Calculated properties

[r2SCAN] Dy4Ir7Sn6 [I4mm]: density = 12.99 g/cm³, energy above competing phases = 192 meV/atom, states at Fermi level = 0.46 per eV per atom